First-principles data

Compound & Case & Functional & Remark & Result \\
\hline
clean W(110) & reaction SiH2I2 → SiHI* + H* + I* (in which further bonds part too), lateral cell area 1.13 nm², under 10 Pa of gas & transition-state theory on optB88-vdW//r²SCAN+rVV10 & r2SCAN+rVV10 missed its lab check on sticking probabilities; a lower, reacted state exists; an upper limit; no saddle was found & log10 of the reaction probability per surface collision at 250 °C 0.0 \\
gas-phase silylation Cu(acac)2 + Si2H6 → Cu(SiH3)(acac) + SiH3OC(CH3)(CHC(CH3)(O)) & acac: acetylacetonate & transition-state theory with Eckart tunneling on ωB97M-V//ωB97X-D3(BJ) & not checked against measurements & log10 of the fraction of collisions leading to reaction at 100 °C (high-pressure limit) -22.0; log10 of the fraction of collisions leading to reaction at 200 °C (high-pressure limit) -18.4; log10 of the fraction of collisions leading to reaction at 300 °C (high-pressure limit) -16.0; log10 of the fraction of collisions leading to reaction at 400 °C (high-pressure limit) -14.4 \\
gas-phase reaction HF + Si(OH)3(Si(OH)3) → SiH(OH)3 + SiF(OH)3 & second reactant: a molecular model of an oxygen vacancy, which is an Si-Si bond; surface modeled: silica & transition-state theory with Eckart tunneling on ωB97M-V//ωB97X-D3(BJ) & not checked against measurements & log10 of the fraction of collisions leading to reaction at 100 °C (high-pressure limit) -18.7; log10 of the fraction of collisions leading to reaction at 200 °C (high-pressure limit) -15.7; log10 of the fraction of collisions leading to reaction at 300 °C (high-pressure limit) -13.8; log10 of the fraction of collisions leading to reaction at 400 °C (high-pressure limit) -12.4 \\
clean Cu(111) & reaction [C2F3O2]* + Ru(tmm)(CO)3 → [C2F3O2]Ru(tmm)(CO)2* + CO (Ru(tmm)(CO)3 = tricarbonyl(trimethylenemethane)ruthenium) at a full inhibitor layer of CF3COOH (bound by CF3COOH → C2O2F3* + ½ H2; 6.1 per nm²), less one molecule per cell,, lateral cell area 1.48 nm², under 10 Pa of gas & transition-state theory on r²SCAN+rVV10 & not checked against measurements; no saddle was found; the products lie above the transition state; with estimated vibrations & log10 of the reaction probability per surface collision at 250 °C -19.2 \\